At the r2SCAN on HSE06 geometries level, Mn on Zr's site in monoclinic ZrO2 (P21/c) (charge -2, spin 5/2, about C1 symmetry, nucleus: O with 2 Zr at 1.98 to 2.01 Å and 1 Mn at 2.24 Å, 2.24 Å from the atom with the most spin) shows an oxygen-17 quadrupole coupling constant (QCC) of 0.58 MHz and a spin-up minus spin-down electron count in the atom's Voronoi cell of 0.045 electrons.

According to r2SCAN on HSE06 geometries, Mg on Ti's site next to a vacancy of O in rutile TiO2 (P42/mnm) (charge -1, spin 1/2, about C1 symmetry, nucleus: O with 2 Ti at 1.83 to 1.97 Å and 1 Mg at 1.97 Å, 1.97 Å from the atom with the most spin) (remark: the sign means little, as η is near 1) has an oxygen-17 quadrupole coupling constant (QCC) of -1.97 MHz.

According to r2SCAN on HSE06 geometries, C substituting for Si adjacent to S substituting for O in α-quartz SiO2 (P3_221) (charge -1, spin 1/2, about C1 symmetry, nucleus: O with 1 C at 1.36 Å and 1 Si at 1.62 Å, 1.36 Å from the atom with the most spin) (remark: a lower, rearranged state exists) has an oxygen-17 quadrupole coupling constant (QCC) of -9.31 MHz and a spin-up minus spin-down electron count in the atom's Voronoi cell of 0.095 electrons.

At the r2SCAN on HSE06 geometries level, Al substituting for Hf adjacent to a vacant O site in ferroelectric orthorhombic HfO2 (charge +2, spin 1/2, on the O site with 4 Hf at a mean 2.18 Å, about C1 symmetry, nucleus: O with 1 Al at 1.93 Å and 2 Hf at 2.32 to 2.50 Å, with the most spin) (remark: the electron may be partly the host's own) shows an oxygen-17 quadrupole coupling constant (QCC) of -10.9 MHz and a spin-up minus spin-down electron count in the atom's Voronoi cell of 0.683 electrons.

According to r2SCAN on HSE06 geometries, Li substituting for Ga adjacent to Si substituting for Ga in beta-Ga2O3 (C2/m) (charge 0, spin 1/2, on the Ga site with 4 O at a mean 1.84 Å and the Ga site with 4 O at a mean 1.84 Å, about C1 symmetry, nucleus: O with 2 Ga at 1.89 to 2.01 Å and 1 Li at 1.99 Å, with the most spin) has an oxygen-17 quadrupole coupling constant (QCC) of -10.5 MHz and a spin-up minus spin-down electron count in the atom's Voronoi cell of 0.743 electrons.

At the DD-PBE0 on HSE06 geometries level, Hf on Al's site next to interstitial H in α-Al2O3 (R-3c) (charge +1, spin 1/2, about C1 symmetry, nucleus: O with 3 Al at 1.86 to 1.99 Å, 1 Hf at 2.00 Å and 1 H at 2.10 Å, 2.1 Å from the atom with the most spin, mean of 2 alike) (remark: this charge is never the stable one; the sign means little, as η is near 1) shows an oxygen-17 quadrupole coupling constant (QCC) of 2.27 MHz.

At the HSE level, F substituting for O adjacent to N substituting for O in cubic Y2O3 (charge -1, spin 1/2, about C1 symmetry, nucleus: O with 4 Y at 2.21 to 2.30 Å, 4.56 Å from the atom with the most spin) (remark: this charge is never the stable one; the sign means little, as η is near 1) shows an oxygen-17 quadrupole coupling constant (QCC) of 1.09 MHz and a ηQ of 0.97.

According to r2SCAN on HSE06 geometries, Al on Si's site next to P on Si's site in Si2N2O (Cmc21) (charge -1, spin 1/2, about C1 symmetry, nucleus: O with 2 Si at 1.61 to 1.62 Å, 3.88 Å from the atom with the most spin) (remark: this charge is never the stable one) has an oxygen-17 quadrupole coupling constant (QCC) of -4.99 MHz and a spin-up minus spin-down electron count in the atom's Voronoi cell of 0.008 electrons.

According to DD-PBE0 on HSE06 geometries, Al substituting for Hf adjacent to a H interstitial in ZrHfO4 (Pc) (polar orthorhombic phase, Hf and Zr in alternate (001) planes, charge -1, spin 1/2, about C1 symmetry, nucleus: O with 2 Hf at 2.13 to 2.26 Å and 2 Zr at 2.15 to 2.21 Å, 2.21 Å from the atom with the most spin) (remark: this charge is never the stable one; the sign means little, as η is near 1) has an oxygen-17 quadrupole coupling constant (QCC) of 1.06 MHz.

According to r2SCAN on HSE06 geometries, Co substituting for Mg in MgO (charge +2, spin 1/2, about D3d symmetry, nucleus: O with 6 Mg at 2.09 to 2.12 Å, 3.62 Å from the atom with the most spin, mean of 2 alike) has an oxygen-17 quadrupole coupling constant (QCC) of -0.20 MHz and a spin-up minus spin-down electron count in the atom's Voronoi cell of 0.008 electrons.

According to DD-PBE0 on HSE06 geometries, Bi on Hf's site in HfSiO4 (I41/amd) (charge 0, spin 1/2, about D2d symmetry, nucleus: O with 1 Si at 1.62 Å and 2 Hf at 2.09 to 2.29 Å, 4.57 Å from the atom with the most spin, mean of 4 alike) (remark: the sign means little, as η is near 1) has an oxygen-17 quadrupole coupling constant (QCC) of -2.87 MHz.

According to r2SCAN on HSE06 geometries, F substituting for O adjacent to a vacant Ge site in α-quartz GeO2 (charge 0, spin 1/2, about C1 symmetry, nucleus: O with 1 O at 1.45 Å and 1 Ge at 1.81 Å, part of the defect, 2.86 Å from the atom with the most spin) has an oxygen-17 quadrupole coupling constant (QCC) of -18.0 MHz and a spin-up minus spin-down electron count in the atom's Voronoi cell of 0.030 electrons.

According to r2SCAN on HSE06 geometries, F substituting for O adjacent to a vacant O site in zircon-type ZrSiO4 (charge 0, spin 1/2, about Cs symmetry, nucleus: O with 1 Si at 1.63 Å and 2 Zr at 2.14 to 2.29 Å, 5.11 Å from the atom with the most spin) (remark: this charge is never the stable one) has an oxygen-17 quadrupole coupling constant (QCC) of -2.68 MHz and a spin-up minus spin-down electron count in the atom's Voronoi cell of 0.007 electrons.

At the r2SCAN on HSE06 geometries level, Cr substituting for Sn in tetragonal rutile SnO2 (charge -1, spin 3/2, about D2h symmetry, nucleus: O with 1 Cr at 2.02 Å and 2 Sn at 2.04 Å, 2.02 Å from the atom with the most spin, mean of 2 alike) shows an oxygen-17 quadrupole coupling constant (QCC) of 6.29 MHz and a spin-up minus spin-down electron count in the atom's Voronoi cell of 0.018 electrons.

According to DD-PBE0 on HSE06 geometries, Ir substituting for Zn in ZnO (charge 0, spin 3/2, about C3v symmetry, nucleus: O with 4 Zn at 1.96 to 1.98 Å, 5.02 Å from the atom with the most spin, mean of 6 alike) (remark: the sign means little, as η is near 1) has an oxygen-17 quadrupole coupling constant (QCC) of 0.17 MHz.